crystal, case, functional, remark, "electronic energy of the transition state relative to the separated reactants (Si-O forms, H-O forms, Si-H breaks, O-Cl breaks and H transfer) [kJ/mol]"
Si-H bond oxidation by HOCl in aqueous solution (Si cluster model SiH(SiH₃)₂-H), "3 further explicit waters, etchant at 1 mol/L, one-step oxidation", ωB97M-V/SMD//B3LYP-D4, this method missed its lab check, 95.7